Calculated properties

solid Sn(C5H11)2Cl2 (C5H11 has SMILES [CH2-]CCCC) (molecular crystal, space group P212121, 4 formula units per primitive cell, an ordered model of a disordered crystal) was studied in rev-vdW-DF2, where its mean distance between bonded tin and chlorine atoms equals 2.474 Å, its mean distance between bonded tin and carbon atoms equals 2.169 Å, its min. intermol. Cl-H dist. equals 2.70 Å, its shortest intermolecular d(H···H) equals 2.13 Å, its min. intermol. Cl-C dist. equals 3.50 Å and its min. intermol. Sn-Cl dist. equals 3.10 Å.